First-principles data

Diffusion of interstitial H in W2C [P-31m, trigonal] (at the highest saddle for diffusion within the (001) plane, H next to 3 W and 1 C) was studied in DFT (r2SCAN), where its shortest H-W interatomic distance equals 1.78 Å, its shortest H-C interatomic distance equals 2.25 Å, its d(H–nearest ideal W site) equals 1.56 Å and its H jump distance equals 1.71 Å.